Simulation summary

Task: estimate the HSE result for cubic barium hexafluorostannate in #225 (ε_biax = -1.6% in the (001) plane) (remark: without LO-TO splitting).
Answer: top optical phonon 623 cm-1

Q: What does r²SCAN give for orthorhombic ZrCoZn in #63 ([001] axis strained uniaxially by +0.8%) (remark: without LO-TO splitting)?
A: The top optical phonon is 252 cm-1.

Task: estimate the N12 result for NaLuO2 in P63/mmc (at 4 GPa) (remark: without LO-TO splitting).
Answer: top optical phonon 528 cm-1

Q: What does HSE give for monoclinic Ti2MoGa2 in #12 (remark: doubtful: it relaxed to a cell whose proportions differ from the given one's by over 8%; without LO-TO splitting)?
A: The top optical phonon is 284 cm-1.